HSE06 predicts that H_i defect in amorphous In-Al-Zn oxide, cation ratio In:Al:Zn = 3:1:2 (averaged over 6 sites with the hydroxyl O coordinated by 2 In and 1 Zn) (remark: a learned potential made the glass; not checked against measurements) has a minimum one-hop energy barrier, proton to another O atom, q = +1 of 0.64 eV.
RPBE predicts that Al2Cu [#140] (C16 phase, pure shear stress on the (110) plane in the [1-11] direction) has a shear stress based on instantaneous area at a shear strain γ of 18.6% of 5.64 GPa, a shear stress based on instantaneous area at a shear strain γ of 19.2% of 5.62 GPa, a shear stress based on instantaneous area at a shear strain γ of 20.1% of 5.53 GPa and a shear stress based on instantaneous area at a shear strain γ of 21% of 5.35 GPa.
r2SCAN gives Si substituting for Ti at the Σ3 (112)[1-10] symmetric tilt grain boundary in rock-salt TiN (solute concentration at the boundary of 1 atom/0.88 nm²) (remark: not checked against measurements) a change in Griffith work of interfacial separation per solute atom (Rice-Wang, negative if embrittling), solute at the energetically preferred site on either fracture surface of -1.17 eV, a change in ideal work of separation per area, solute in its most stable free-surface site on either side of -0.21 J/m^2 and an E_seg^FS (substitutional in bulk TiN → lowest-energy site on either fracture surface, negative = bound) of -2.20 eV.
r2SCAN gives a Ga atom (bonded to 4 O; 3.86 Å from the defect) at an O vacancy (charge +2; the missing O was bonded to 1 In and 2 Ga; nearest metals Ga at 2.1 Å, In at 2.1 Å, Ga at 2.2 Å, Ga at 2.6 Å and Ga at 3.4 Å) in amorphous In-Ga oxide (In:Ga = 1:2) (remark: such values missed their lab check; a learned potential made the glass) a ⁷¹Ga quadrupole coupling constant (C_Q) of 21.6 MHz and a quadrupolar asymmetry parameter ηQ of 0.51.
HSE06//r2SCAN+rVV10 predicts that Cr_1 on monolayer MoTe2 (remark: the same calculation in r2SCAN+rVV10 missed its lab check on barriers) has a lowest hopping diffusion barrier of 0.180 eV.
r2SCAN on HSE06 geometries gives the complex formed by silicon replacing zirconium and germanium replacing zirconium in monoclinic ZrO2 [#14] (charge -1, spin 1/2, about C1 symmetry, nucleus: Zr with 7 O at 2.05 to 2.27 Å, 3.64 Å from the atom with the most spin) (remark: this charge is never the stable one; the isotropic part is numerically unsure by about 3 MHz; the isotropic part lacks core polarization; in a test radical the isotropic part was over 25% off the all-electron value) a ⁹¹Zr isotropic hyperfine coupling constant of -4.53 MHz.
r2SCAN + transition-state theory predicts that F on O's site in amorphous In-Ga-Zn oxide (In:Ga:Zn = 1:1:2) (mean over sites) (remark: a learned potential made the glass; not checked against measurements; a lower hop is often missed; one hop doesn't show how mobile it is) has a log10 of the lowest-barrier hop rate per second, charge +1, F moving to another site, at 100 °C of -8.3, a log10 of the lowest-barrier hop rate per second, charge +1, F moving to another site, at 250 °C of -2.2 and a log10 of the lowest-barrier hop rate per second, charge +1, F moving to another site, at 400 °C of 1.3.
HSE06-D3(BJ)//r2SCAN+rVV10 predicts that the etch step (*Si)(*SiH)2SiI + HI(g) → (*Si)(*SiH)SiI2 + *SiH2 (HI breaking the Si-Si chain bond) on Si(110), with one H on each top Si atom (1.25 nm² cell) (remark: not checked against measurements) has an E_ads = E(surface + reactant) − E(surface) − E(reactant) of -0.31 eV, a reaction energy ΔEr (product relative to isolated reactants) of 1.62 eV and an E(product) − E(separated reactants) at the best site found of 1.35 eV.
ωB97M-V/SMD//B3LYP-D4 gives the second transition state in the aqueous oxidation of the Si-Ge bond of Si(OH)2-Ge on an edge of a ten-atom cage cut from silicon and capped with H, as on a (100) face, with Si elsewhere (a cluster model of SiGe) by H2O2 (3 further explicit waters, etchant at 1 mol/L, multistep oxidation; at this point: 2 H transfers) a Si-Ge Wiberg bond order (bond to the leaving group) of 0.80, an IAO partial charge of the central Si of 1.19 e and an intrinsic atomic orbital (IAO) charge of the departing germanium of -0.17 e.
PBEsol predicts that the band of the O-H stretch of hydrogen-bonded OH bonded to Si (one mode per cell) at the reacting site before the step Hf-O-H* + Zr(NMe2)4 → Hf-O-Zr(NMe2)3* + HNMe2 (earlier: HfCl4 binds at O-H and loses Cl as HCl, then H2O replaces the grafted group's Cl with OH, releasing HCl (three times)) on Q³ α-cristobalite SiO2(101) surface (4.9 SiOH nm⁻²) (1.6 nm² surface cell) (remark: such values missed their lab check in r2SCAN+rVV10) has a harmonic frequency ω of 3110 cm^-1.
rev-vdW-DF2//r2SCAN+rVV10 predicts that the etch step CF3I(g) → CF3 (on 1 O) + I (on 1 Ge) (CF3I breaking its C-I bond) on bare rutile GeO2(110) (1.07 nm² cell) (remark: not checked against measurements; sensitive to the slab's thickness) has an E_ads = E(surface + reactant) − E(surface) − E(reactant) of -0.68 eV and a reaction energy ΔEr (product relative to isolated reactants) of -1.56 eV.
rev-vdW-DF2 gives the band of the antisymmetric deformation of CH3 bonded to N (mixed with the umbrella of CH3 bonded to N; the lower in wavenumber of 2 such; one mode per cell) at the reacting site after the step Ti(NMe2)4 → Ti(NMe2)3* + NMe2* on clean Ir(111) (1.0 nm² surface cell) (remark: such values missed their lab check in r2SCAN+rVV10; the product may have lower forms) a harmonic frequency ω of 1347 cm^-1.
HISS predicts that the complex formed by a lattice vacancy and a magnesium substitutional in diamond (C) (total magnetic moment 1 μB for q = +1 and 0 μB for q = 0) (remark: the spin is unsure; may be a broken-symmetry spin state; such values missed their lab check) has a reorganisation energy λ for q = +1, starting at the q = 0 equilibrium geometry of 0.15 eV, a Huang-Rhys parameter for charge state +1, from the relaxed geometry of charge state 0 of 1.6, an effective harmonic phonon energy of the q = +1 potential energy curve in the +1/0 configuration coordinate diagram of 93 meV, a reorganisation energy λ for q = 0, starting at the q = +1 equilibrium geometry of 0.15 eV, a Huang-Rhys parameter for charge state 0, from the relaxed geometry of charge state +1 of 1.6 and an effective harmonic phonon energy of the q = 0 potential energy curve in the +1/0 configuration coordinate diagram of 95 meV.
PBEsol on HSE06 geometries predicts that the complex formed by nitrogen replacing oxygen and magnesium replacing gallium in β-Ga2O3 (charge +3, spin 1/2, on the O site with 3 Ga at a mean 1.91 Å and the Ga site with 6 O at a mean 2.00 Å, about C1 symmetry, nucleus: Ga with 3 O at 1.78 to 1.81 Å and 1 N at 2.17 Å, 2.17 Å from the atom with the most spin) has a CQ(⁶⁹Ga) of 67.3 MHz and a Voronoi spin population of the atom of 0.004 electrons.
optB88-vdW on rev-vdW-DF2 geometries gives an ordered monolayer of the sulfonic acid C12H26O3S (R-SO3H → RSO3* + H*, R = dodecyl, H* on a surface anion) on unmodified RuO2 (110) surface (remark: not checked against measurements; r2SCAN+rVV10's magnetism here may be an artefact; a small difference, which magnifies errors; at one density or more, not every molecule is bonded to the surface; at one density or more, protons moved, so the layer isn't quite the equation's product; at one density or more, without spin, though the layer may be magnetic) a differential reaction energy per molecule from 3.40 to 5.10 molecules/nm² (negative = favorable) of -2.3 eV.
G0W0@ωB97X-D3(BJ)//ωB97X-D3(BJ) gives gaseous CF3COMe (name: 1,1,1-trifluoroacetone) (remark: not checked against measurements) a binding energy of occupied level 17, counted from the highest, with levels of like energy grouped of 41.4 eV.
HISS + one-dimensional multiphonon theory with HSE06 coupling predicts that molybdenum replacing aluminum in corundum (Al2O3) (total magnetic moment 0 μB for q = +3 and 1 μB for q = +2) (remark: the carrier changes its orbital on the way; the repulsion is overstated; such values missed their lab check badly, and real capture can be far faster) has a direct multiphonon hole capture cross-section at 300 K, charge state +2 of 1.7e-21 cm².
HSE06 gives rhenium replacing silicon in β-Si3N4 (charge +2, spin 1/2, about Cs symmetry, nucleus: Si with 4 N at 1.71 to 1.79 Å, 3.17 Å from the atom with the most spin) (remark: the isotropic part lacks core polarization) a ²⁹Si isotropic hyperfine coupling constant of -14.5 MHz and an axial component b of the ²⁹Si hyperfine tensor (A∥ = a + 2b) of -1.99 MHz.
PBEsol on r2SCAN geometries gives interstitially incorporated Zr in amorphous Ta50Si20N30 (relaxation started from the biggest holes in the network, averaged over sites) (remark: the same calculation in r2SCAN missed its lab check; a learned potential made the glass; single hops understate the barrier to diffusion) a lowest single-hop migration barrier of 2.07 eV and an E_sol at the saddle point of the easiest hop, referenced to bulk Zr of 1.28 eV.
HSE06 on r2SCAN geometries predicts that an H atom (neighbours Ga at 1.80 Å (which has 4 O), In at 1.92 Å (4 O); nearest O at 2.46 and 2.50 Å) at interstitial H (charge -1; as H on metal; nearest metals Ga at 1.8 Å, In at 1.9 Å, Ga at 2.8 Å, Ga at 3.0 Å and Zn at 3.2 Å) in a-InGaZnO (In:Ga:Zn = 1:4:1) (remark: such values missed their lab check, which had only other elements; a learned potential made the glass; usually not the lowest form at this charge; the sign means little, as η is near 1) has an electric quadrupole coupling constant C_Q of the ²H nucleus of 0.035 MHz and a quadrupolar asymmetry parameter ηQ of 0.91.
HISS gives arsenic vacancy near the interface of (110)-oriented GaAs with HfO2 (7.1 Å into the GaAs from interface 1, the upper (110) face of GaAs against HfO2, at a site bonded to 4 Ga, Fermi level at the VBM of GaAs, against grey As) (remark: one site in one model; not checked against measurements) a formation energy for a defect charge of +3 of 2.99 eV, a formation energy for a defect charge of +2 of 3.25 eV, a formation energy for a defect charge of +1 of 3.20 eV, a formation energy for a defect charge of 0 of 4.18 eV and a formation energy for a defect charge of -1 of 5.06 eV.
PBEsol on HSE06 geometries gives the complex formed by silicon replacing lanthanum and germanium replacing lanthanum in hexagonal La2O3 [#164] (charge +1, spin 1/2, about C1 symmetry, nucleus: O with 1 Ge at 1.87 Å and 5 La at 2.76 to 3.01 Å, 1.87 Å from the atom with the most spin) (remark: this charge is never the stable one) an isotropic ¹⁷O hyperfine constant A_iso of -41.2 MHz, a ¹⁷O anisotropic hfi parameter (A∥ − a)/2 of -20.5 MHz, an eQV_zz/h at the ¹⁷O nucleus of -4.26 MHz and a Voronoi spin population of the atom of 0.135 electrons.
optB86b-vdW on r2SCAN geometries predicts that Cu migration by the vacancy mechanism in Ag [Fm-3m] (on Ag's site, paired with a vacancy of Ag) (remark: the same calculation in r2SCAN missed its lab check on differences between solutes) has an activation energy of diffusion with equilibrium vacancies of 1.57 eV and an activation energy of diffusion at a fixed vacancy concentration of 0.62 eV.
r2SCAN-D4//ωB97X-D3(BJ) gives an intermediate of the gas-phase ligand exchange Cu(iPr-amd) + Al(N(CH3)2)3 → Cu(N(CH3)2) + Al(N(CH3)2)2(iPr-amd) (singlet, with both the old and the new bonds; iPr-amd: N,N'-diisopropylacetamidinate) (remark: not checked against measurements) an enthalpy change from the free reactants at 298 K of -261.0 kJ/mol.